{"compound": "Pca2_1 Hf0.5Zr0.5O2 (011) slab in vacuum (8 cation layers)", "system": "polar axis: c, cation order: alternating Hf/Zr planes, cell: 1×2 (75 Å²), adsorbates per cell: 1 OH⁻ (positive face) and 1 H⁺ (negative face)", "method": "r²SCAN+rVV10", "remark": "not checked against measurements; includes the effect of the field from its faces' net charge", "half the slab's total excess 2D stress along the 5.25 Å lattice vector (tensile positive) [N/m]": -0.65, "surface excess stress per side of the slab, at right angles to the 5.25 Å cell axis (negative if compressive) [N/m]": 2.83, "abs. excess shear stress (per face, along the 5.25 Å cell axis) [N/m]": 0.98}